We ran r2SCAN on Li<sub>3</sub>ZnCO<sub>7</sub>P (space group P2<sub>1</sub>, monoclinic) and found that its nearest neighbours (C–O) is 1.28 Å, its nearest neighbours (P–O) is 1.53 Å, its nearest neighbours (Li–O) is 1.93 Å and its nearest neighbours (Zn–O) is 1.95 Å.